DFT results

r2SCAN run on NiAl (Pm-3m), isolated [110] nanowire with a diameter of 1.46 nm, made, 58 atoms/cell, cell formula Al₂₉Ni₂₉ (remark: not checked against measurements) finished: per-atom excess energy E_exc vs. bulk (0 K) = 0.466 eV per atom, (E − E_bulk)/A at 0 K (A the nominal surface area) = 2.33 J m⁻²
RPBE on rescaled rev-vdW-DF2 geometries run on one tin atom replacing aluminum in the outermost plane of the aluminum-terminated (110) face of gamma-TiAl, indices given with respect to the four-atom unit cell (remark: the same calculation in rev-vdW-DF2 missed its lab check on pure metals) finished: energy to substitute tin for aluminum, with solid α-tin and solid aluminum as reservoirs = -0.43 eV, segregation energy relative to the equivalent site 5.5 Å below the surface (negative if this site is favored) = -0.84 eV
rev-vdW-DF2 run on bare Ta(110), ordered monolayer of the phosphonic acid C10H6F17O3P (R-PO(OH)2 → RPO3H* + ½ H2, R = 1H,1H,2H,2H-perfluorodecyl), 3.26 molecules per nm², 1 per cell finished: no. of gauche bonds in tails = 0 per cell, avg. no. of bonds to substrate = 3 per molecule, bond length ⟨r(O_mol–Ta_surf)⟩ = 2.23 Å
DD-RSH-CAM run on zincblende AlAs (F-43m), point defect Ge_As (remark: this method missed its lab check) finished: highest stable charge state = 1 e, lowest stable charge state = -1 e
optB88-vdW//r2SCAN+rVV10 run on amorphous Si3N4 with 4.3 NH2 and 4.3 NH per nm², reaction N-H* + HfCp(NMe2)3 → N-Hf(C5H5)(NMe2)2* + HNMe2 (HfCp(NMe2)3 = (cyclopentadienyl)tris(dimethylamido)hafnium) at a full inhibitor layer of acetic acid (bound by AcOH + NH2* → C2H3O2* + NH3; 4.3 per nm²), 1.16 nm² cell (remark: not checked against measurements; a spectator ligand has slipped on or left its metal; its edge-sharing tetrahedra may be unusually reactive; one patch of a glass that a learned potential made; the slab has a lower form) finished: reaction energy before product desorption, relative to the separated reactants = 1.03 eV
r2SCAN run on amorphous InGaZnO₄ quenched at 3 K/ps, O atom (bonded to 1 Ga and 2 Zn; 3.66 Å from the defect) at an O vacancy (charge +2; the missing O was bonded to 1 In, 1 Ga and 2 Zn; nearest metals Ga at 1.9 Å, In at 2.1 Å, Zn at 2.5 Å, Zn at 2.5 Å and In at 3.7 Å) (remark: such values missed their lab check; a learned potential made the glass) finished: ¹⁷O quadrupolar coupling constant C_Q = 5.22 MHz, quadrupolar asymmetry = 0.42
r2SCAN+rVV10 run on h-BN-like AlN with 16.7% Gd substitution on the cation sublattice, layers constrained to be planar, in-plane cell vectors of the wurtzite phase's (0001) plane scaled by +1% biaxial strain, one special quasi-random Al₄₀Gd₈N₄₈ cell finished: average volume per cation = 21.54 Å^3, c/a lattice parameter ratio = 1.436, σ_∥ (mean in-plane stress, tensile positive) = -18.6 GPa
r2SCAN run on monoclinic HfO2 (P21/c), F on O's site next to In on Hf's site, charge 0, on the O site with 3 Hf at 2.04 to 2.14 Å, atom: Hf with 6 O at 2.05 to 2.19 Å and 1 F at 2.15 Å, 2.1 Å from the defect finished: Hf Bader charge q (ground state) = 2.67 e, defect-induced change in the Bader charge on hafnium = 0.02 e